1. CaSiAs2 (space group I-42d, tetragonal): PBEsol orientationally averaged effective hole mass (harmonic average) 0.246 mₑ